Computed values

transition-state theory on rev-vdW-DF2//r²SCAN+rVV10 (no better than guessing on published processes) gives the initial uptake of isopropoxodimethylaluminium after the inhibitor butanethiol (100 Pa; a full layer wherever it stays) on clean copper (111) versus OH-terminated amorphous SiO2 (4.1 OH/nm²) (precursor partial pressure 10 Pa) (remark: this method missed its lab check on sticking probabilities; first steps on ideal surfaces, not a film's selectivity; one patch of a glass that a learned potential made; the reference surface relaxed to a lower form; the slab has a lower form; this approach missed its lab check on selectivity; uptake on Cu(111) is rough; uptake on SiO2 may be too high) an orders of magnitude by which uptake on Cu(111) is faster than on SiO2 at 150 °C of -37.9 and an orders of magnitude by which uptake on Cu(111) is faster than on SiO2 at 250 °C of -31.8.